1. hexagonal CuMgNiCoSe4 in P-6m2, #187: r2SCAN+rVV10 highest magnetic moment on any atom 2.25 μB, saturation magnetization 0.00 T, absolute DOS spin polarization at EF 0.00 %, energy change from FM to the most stable non-FM ordering -38 meV per magnetic atom
2. tetragonal Zn3O2Se in P42/mnm, #136: r2SCAN+rVV10 volume 15.3 Å³/atom
3. tetragonal FeTh2N4 in I4/mmm, #139, (001) surface plane: PBEsol E_surf 1.52 J/m^2
4. tetragonal aluminum fluoride in P41212, #92: r2SCAN optical dielectric constant calculated with r2SCAN 1.86
5. monoclinic LaW2As5 in Pm, #6: r2SCAN+rVV10 ΔHf -0.40 eV atom⁻¹
6. pyrochlore gadolinium ruthenate: HSE06 calculated electronic band gap 1.56 eV
7. rhombohedral barium orthoborate in R-3c, #167: r2SCAN low-frequency dielectric constant 11.1
8. monoclinic ScIn5O4 in P2/m, #10: r2SCAN density 6.21 g/cm^3, energy above the lowest-energy combination of other phases 140 meV per atom, cohesive energy Ec 4.34 eV atom⁻¹, N(EF) 0.18 per eV per atom
9. Hf2ZrNi9 in P-3m1, (01-11) surface, no spin: PBEsol E_surf 2.43 J/m^2
10. orthorhombic SmBe2ScS5 in Cmc21, #36: r2SCAN+rVV10 density 3.76 g/cm^3, energy above the lowest-energy combination of other phases 157 meV per atom
11. Ti2Fe4GeSb in P4/mmm, double counting: fixed, bands: pbesol, kelvin: 600: PBEsol+DMFT at 600 K with a fixed double counting magnetic-ion contribution to the states at the poorer edge of the DMFT gap (0 if there is no gap or a wide band sets it) 0.00 %
12. monoclinic ScBi3As4 in Pc, #7: r2SCAN+rVV10 total magnetic moment per atom 0.00 μB per atom